interstitial H near the interface of amorphous ZrO2 on amorphous Al2O3, 5.8 Å into the amorphous ZrO2 from interface 2, bonded to 1 O at charge +1, bonded to 2 Zr at charge -1
functional: r2SCAN
remark: one site in one model; the glass itself may hold the carrier; the same calculation in HSE06 missed its lab check
(+1/-1) charge transition level above the VBM of amorphous ZrO2: 3.15 eV